First-principles data

compound  symmetry  case  method  remark  result
gas-phase reaction MoO2Cl2(SMe2) → MoO2Cl2 + Me2S  -  -  a collision-limit estimate on ωB97M(2)//PBE0-D3(BJ)  not checked against measurements  log10 of an upper bound on the high-pressure rate constant in s⁻¹ (200 °C) 11.9; log10 of an upper bound on the high-pressure rate constant in s⁻¹ (300 °C) 13.0
free-standing single layer of 1T-PtS$_2$ with one adsorbed bismuth atom  -  -  HSE  such values missed their lab check  transition level above valence band (0/-1) 1.85 eV; transition level below conduction band (0/-1) 0.84 eV; transition level relative to the vacuum level (0/-1) -5.17 eV
HfZrO4  P-1  Y on Zr's site, an ordered alloy  r2SCAN with HSE06 band edges + a polaron self-interaction correction  a charge may not be stable; such peaks were too low in GaN; this method missed its lab check on levels  emission peak if radiative (electron capture at charge 0) 3.52 eV
conversion of hexafluoroacetylacetonate and CH$_3$CH$_2$OH to hexafluoroacetylacetone (enol) and CH$_3$CH$_2$O on ruthenium (0001) (all species adsorbed)  -  Hhfac: hexafluoroacetylacetone (enol), hfac: hexafluoroacetylacetonate  RPBE//rev-vdW-DF2  not checked against measurements  reaction energy (each species adsorbed separately) -0.17 eV
gas-phase ion-pair process e + P$_2$H$_4$ → PH$_2$⁺ + PH$_2$⁻ + e  -  parent molecule: diphosphane  PBE0-D3(BJ)//ωB97X-D3(BJ)  not checked against measurements  thermochemical threshold energy at 0 K 11.26 eV
clean (110) facet of W  -  reaction C4H12NSi* + H2 → C4H13NSi + H* at a full inhibitor layer of bis(dimethylamino)dimethylsilane (bound by SiMe2(NMe2)2 → SiC4H12N* + C2H6N*; 1.3 per nm²), 1.48 nm² cell  rev-vdW-DF2//r2SCAN+rVV10  r2SCAN+rVV10 missed its lab check on layers' densities and losses; the products lie above the transition state; the saddle covers only an earlier part of the step; the saddle may be that of another motion  activation barrier (from the adsorbed state) 0.22 eV; transition-state energy (relative to the separated reactants) 0.17 eV
alpha-quartz SiO$_2$  -  iridium in an interstitial position, in its lowest form at each charge  r²SCAN  not checked against measurements  relaxation volume (charge 0) 28.9 Å³
InGaZnO$_4$ (amorphous, quench rate = 270 K/ps)  -  In atom (bonded to 6 O at 2.09 to 2.35 Å), defect-free, quenched sample 1  LAK on r2SCAN geometries  such values missed their lab check, which had only other elements; a learned potential made the glass  quadrupole coupling C_Q of ¹¹⁵In 124 MHz
amorphous Al$_2$O$_3$ with a surface fluorine density of 7.2 nm⁻²  -  O atom (bonded to H and C, and to Al of the surface) of intact adsorbed EtOH, coverage 0.90 per nm²  r2SCAN ΔSCF on r2SCAN+rVV10 geometries  its lab check passed, but had no case like this; one small patch, and a learned potential made the glass; the surface is metastable, as it has a lower form  core-level O 1s binding energy (from the vacuum level of the adsorbate-free surface, calibrated to one measured line) 541.07 eV; core-level O 1s binding-energy shift (relative to the substrate's own line) 3.35 eV; initial-state part of the O 1s shift (relative to the substrate's own line) 2.25 eV; final-state (screening) part of the O 1s shift (relative to the substrate's own line) 1.10 eV
gas-phase dissociative ionization e⁻ + As(vinyl) → As⁺ + C2H3 + 2 e⁻  -  -  B2GP-PLYP-D3(BJ)//ωB97X-D3(BJ)  not checked against measurements; an atom's spin-orbit lowering may be too small  thermochemical threshold energy at 0 K 12.51 eV
amorphous phase of In-Ga-Zn-O with 1:3:6 cation stoichiometry  -  O atom (neighbours Ga at 1.80 Å (which has 4 O), Zn at 1.93 Å (4 O), Zn at 1.99 Å (4 O); 3.05 Å from the defect) at interstitial H (charge -1; as H on metal; nearest metals Ga at 1.6 Å, Zn at 2.0 Å, Zn at 2.1 Å, Zn at 3.2 Å and Zn at 3.3 Å)  r²SCAN  not checked against measurements; a learned potential made the glass; usually not the lowest form at this charge; without the cell's charged background, about 0.2 eV higher per unit of positive charge; with the core hole its sign may differ  initial-state O 1s binding-energy shift (relative to its element's mean in the defect-free film) -0.51 eV; initial-state O 1s binding-energy shift (relative to the same atom without the defect) -1.12 eV
BPSG dielectric containing three boron and two phosphorus atoms per 14 silicon atoms (represented by Si$_{28}$B$_6$P$_4$O$_{75}$)  -  reaction B-O + H2 → B-H + H-O of one molecule with one B-O bond, at one 1.37 Å bond picked for a low transition state, with the attacked B bonded to 3 O, and the leaving O to 1 B and 1 Si at an angle of 129° to the bond  PBE0-D3(BJ) on r2SCAN+rVV10 geometries  the same calculation in r2SCAN+rVV10 missed its lab check on reaction energies; the glass is a bond-switching model  reaction energy (from the free gas and the empty glass, negative if favourable) 0.38 eV
one Mn atom on free-standing pristine monolayer 1H-WSe2  -  where it lands, in a periodic sheet of 81 atoms  r2SCAN+rVV10  -  highest filled level relative to the vacuum (on the atom's side) -3.72 eV; lowest empty level relative to the vacuum (on the atom's side) -3.57 eV
ScAl  No. 221  F at a vacancy trap on the Sc sublattice, F next to 2 Al and 3 Sc, including the vacancy's formation, F taken from HF with release of H2, removed Sc referred to the pure element  r2SCAN+rVV10 on rescaled r2SCAN geometries  not checked against measurements  solution energy (without zero-point energy) 0.59 eV; solution energy (with zero-point energy from r2SCAN) 0.52 eV
dissociative electron attachment to gas-phase IrO$_2$H yielding Ir(O)H⁻ + O  -  -  r2SCAN-D4//ωB97X-D3(BJ)  not checked against measurements  thermochemical threshold energy at 0 K 4.15 eV
hydrolysis of the Si-Si bond in SiH(OH)$_2$-SiH$_3$ (a cluster model of silicon) in aqueous solution  -  3 further explicit waters, in pure water, direct path with no adduct  DLPNO-CCSD(T)/CBS//B3LYP-D4 plus ωB97M-V/SMD solvation  this method missed its lab check  Gibbs energy of the reactant complex relative to the separated reactants (25 °C) 11.0 kJ/mol; Gibbs energy of the first transition state relative to the separated reactants (Si-O forms, Si-Si breaks and H transfer, 25 °C) 106.9 kJ/mol; Gibbs energy of the intermediate relative to the separated reactants (with the bond broken and a new group on the center, 25 °C) 84.4 kJ/mol; Gibbs energy of the product complex relative to the separated reactants (25 °C) -99.6 kJ/mol
O-deficient, Ba-doped monoclinic Hf$_{0.5}$Zr$_{0.5}$O$_2$ (P21/c), 6.25% of cation sites holding Ba and 3.12% of O sites empty for charge neutrality  -  stress-free, one quasi-random Hf15Zr15Ba2O62 cell  r2SCAN+rVV10  not checked against measurements  shortest edge of the pseudocubic cell 5.091 Å; middle edge of the pseudocubic cell 5.270 Å; longest edge of the pseudocubic cell 5.282 Å
a-TiO$_2$ (4.1 OH/nm²)  -  reaction [C4H9O3P]H* + Ru(EtCp)2 → [C4H9O3P]Ru(EtCp)* + EtCpH (Ru(EtCp)2 = bis(ethylcyclopentadienyl)ruthenium) at a full inhibitor layer of butylphosphonic acid (bound by BuPO3H2 + OH* → PC4H10O3* + H2O; 3.4 per nm²), 1.46 nm² cell, gas at 10 Pa  transition-state theory on optB88-vdW//r2SCAN+rVV10  not checked against measurements; one patch of a glass that a learned potential made; with estimated vibrations  log10 of the net rate per site in s⁻¹, ignoring competing reactions (150 °C) -19.9; log10 of the net rate per site in s⁻¹, ignoring competing reactions (250 °C) -16.4; log10 of the net rate per site in s⁻¹, ignoring competing reactions (350 °C) -14.0
LuSi  No. 63  missing silicon atom  GGA-PBEsol  the same calculation in r2SCAN missed its lab check on diffusion in compounds  effective formation energy (stoichiometric crystal at 300 °C) 2.27 eV
aqueous conversion of [Zn(C3H2O4)(H2O)4] (octahedral, singlet, ligand bound by 2 carboxyl O) to [Zn(C3H2O4)(H2O)3] (trigonal bipyramidal, singlet, ligand bound by 2 carboxyl O)  -  balanced by liquid water; ligand, in any protonation state: malonate  LC-ωPBE-D3(BJ)/SMD//B3LYP-D4 with no outer waters  not checked against measurements  standard Gibbs energy change at 25 °C -3.2 kJ/mol
amorphous phase of In-Ga-Zn-O with 10:1:1 cation stoichiometry  -  O atom (bonded to 4 In; 3.06 Å from the defect) at an O vacancy (charge 0; the missing O was bonded to 4 In; nearest metals In at 1.9 Å, In at 2.1 Å, In at 2.3 Å, In at 2.3 Å and In at 3.4 Å)  r²SCAN  such values missed their lab check; a learned potential made the glass  quadrupole coupling C_Q of ¹⁷O 2.10 MHz; field-gradient asymmetry η 0.85
gas-phase dissociation SnEtCl3 → SnEtCl2 + Cl  -  -  B2GP-PLYP-D3(BJ)//ωB97X-D3(BJ)  not checked against measurements  bond dissociation energy at 0 K 3.69 eV
an extra Li atom in hydrogenated amorphous silicon carbide (SiC:H) with 42% H  -  charge +1, mean over cells  r2SCAN+rVV10 on r2SCAN geometries  not checked against measurements; the glass is a bond-switching model  barrier to migrate 10 Å from its lowest site 0.58 eV
Cu(111) without adsorbates  -  one impact of a neutral 25 eV Ar atom, incident along the normal, aimed at a point 0.1 Å from the middle of the widest gap between the top atoms, on a line that passes 1.36 Å from Cu at the top and 1.47 Å from Cu at the top, slab at 0 K, depths below the host's highest atom, negative above it  r2SCAN molecular dynamics  one trajectory, not a mean  kinetic energy of the projectile (at 1.2 fs) 25.03 eV; kinetic energy of the projectile (at 7.1 fs) 24.93 eV; kinetic energy of the projectile (at 13 fs) 24.55 eV; kinetic energy of the projectile (at 19.1 fs) 22.97 eV; kinetic energy of the projectile (at 25.5 fs) 17.30 eV; kinetic energy of the projectile (at 30.1 fs) 9.92 eV
Cl on O's site in amorphous In-Ga-Zn oxide (In:Ga:Zn = 3:2:1)  -  at an O site originally bonded to Ga at 1.97 Å, In at 2.12 Å, In at 2.19 Å, In at 2.22 Å, Fermi level at the conduction band minimum, against ½Cl2 and ½O2  HISS  a learned potential made the glass; not checked against measurements; one site in one model  formation energy (charge +1) 2.48 eV; formation energy (charge -1) 4.18 eV
rough fcc Ir(110) surface with 0.5 monolayer of self-adatoms randomly distributed over lattice sites  -  mean of 2 samples, 125 Å² surface cell  r²SCAN  not checked against measurements  fraction of reflected electrons that keep their in-plane wavevector 0.36; fraction of electrons reflected into another band 0.44
gas-phase reaction S(NEt2)2 → S(NHEt)(NEt2) + C2H4  -  -  CCSD(T)//PBE0-D3(BJ)  not checked against measurements  activation enthalpy at 298 K (one step) 276.4 kJ/mol
coherently strained Ni on Au(110)  -  -  rev-vdW-DF2  the same calculation in r2SCAN+rVV10 missed its lab check on wetting; two layers have merged into one denser, buckled layer  energy per atom to add monolayer 3 from the unstrained bulk metal -0.11 eV
elementary step C$_2$H$_4$* + O* → CH$_2$CH* + OH* on Mo(321)  -  -  optB88-vdW//rev-vdW-DF2  the same calculation in rev-vdW-DF2 missed its lab check  activation barrier from the separately adsorbed reactants 1.33 eV
IrF$_3$  No. 167  -  r2SCAN+rVV10//rev-vdW-DF2  not checked against measurements  harmonic enthalpy of formation at 298 K (from solid Ir and F2 gas at 1 bar) -1.532 eV/atom
amorphous phase of In-Ga-Zn-O with 1:2:1 cation stoichiometry  -  In atom (neighbours O at 2.08, 2.15, 2.17, 2.19, 2.21 and 2.28 Å; nearest metal Ga at 3.00 Å; 4.9 Å from the defect) at an O vacancy (charge +1; the missing O was bonded to 1 In, 1 Ga and 1 Zn; nearest metals Ga at 1.9 Å, In at 2.1 Å, Zn at 2.1 Å, Zn at 3.4 Å and Ga at 3.5 Å)  r²SCAN  a learned potential made the glass; this form is never the stable one in HSE06  net s spin on the atom (in its PAW sphere) 0.004 electrons; net p spin on the atom (in its PAW sphere) 0.003 electrons; net d spin on the atom (in its PAW sphere) 0.002 electrons
Ca and Ti co-doped wurtzite AlN (16.7% and 16.7% of cation sites, respectively)  -  stress-free, one quasi-random Al32Ca8Ti8N48 cell, single domain  GGA-PBEsol  not checked against measurements  elastic constant C11 272 GPa; elastic constant C12 131 GPa; elastic constant C13 113 GPa; elastic constant C33 222 GPa; elastic constant C44 79 GPa